Formula; Symmetry; Case; Method; Result
NiSnBr6; R3; nanosheet, 2-layer stack; rev-vdW-DF2; electron affinity 5.47 eV
In3GaSb4; Amm2; -; PBEsol; "shear modulus (Hill average) 21.25 GPa; Young's modulus (Hill average) 54.95 GPa; Poisson's ratio (Hill average) 0.293; Vickers hardness (empirical estimate) 3.209 GPa; longitudinal speed of sound in a polycrystal 3.585 km/s; transverse speed of sound in a polycrystal 1.940 km/s"